Calculated properties

Formula  System  Method  Remark  Enthalpy at 298 K relative to the separated reactants [kJ/mol]
the reactant complex of the gas-phase reaction Hf(N(CH3)2)3Cp + cyclo[NHSiH2NHSiH2] → Hf(cyclo[NSiH2NHSiH2])(N(CH3)2)2Cp + HN(CH3)2  singlet; second reactant: a molecular model of a silazane ring of two Si; surface modeled: silicon nitride  ωB97M-V//ωB97X-D3(BJ)  not checked against measurements; a structure keeps a stray imaginary mode  -52.3
the product complex of the gas-phase protolysis Ru(EtCp)(dmpd) + HCl → Ru(EtCp)Cl + Hdmpd  singlet; Hdmpd: 2,4-dimethyl-1,3-pentadiene, dmpd: 2,4-dimethylpentadienyl  PW6B95-D3(BJ)//ωB97X-D3(BJ)  not checked against measurements  -62.9
gas-phase adduct of GaF₃ with N₂H₄ preceding protonolysis to Ga(NH₂NH)F₂ and HF  spin singlet  PW6B95-D3(BJ)//ωB97X-D3(BJ)  not checked against measurements  -156.3
intermediate local minimum on the PES of the gas-phase insertion ZrF₄ + SiH₂ → Zr(SiH₂F)F₃  in the singlet state, with the new bonds and those yet to be cleaved  PBE0-D3(BJ)//ωB97X-D3(BJ)  not checked against measurements  -118.4